Computed values

r2SCAN+D3(BJ) predicts that orthorhombic bromosilane (SiH3Br) in Pmn21 has a minimum optical phonon frequency ω_min at the Γ point (imaginary modes negative) of 38.31 cm-1.